| compound | system | functional | remark | result |
|---|---|---|---|---|
| perovskite BaZrO3 with 1 W for Zr and 1 Ba vacancy in 8 formula units | lowest arrangement found, stress-free, space group R3m, pseudocubic axes a ≤ b ≤ c | PBEsol on r2SCAN+rVV10 geometries | not checked against measurements | average BEC of Ba along a 2.73 e; avg. Ba Born effective charge (BEC, bb component) 2.73 e; mean Z*cc(Ba) 2.73 e; average BEC of Zr along a 6.21 e; avg. Zr Born effective charge (BEC, bb component) 6.21 e; mean Z*cc(Zr) 6.21 e |
| (Nd, Al) co-substituted perovskite BaTiO3 (6 Nd on Ba sites and 6 Al on Ti sites per 8 formula units) | one quasi-random cell, stress-free, space group Ama2, pseudocubic axes a ≤ b ≤ c | PBEsol on r2SCAN+rVV10 geometries | not checked against measurements | average BEC of Ba along a 2.71 e; avg. Ba Born effective charge (BEC, bb component) 3.04 e; mean Z*cc(Ba) 3.04 e; average BEC of Nd along a 4.24 e; avg. Nd Born effective charge (BEC, bb component) 4.27 e; mean Z*cc(Nd) 4.27 e |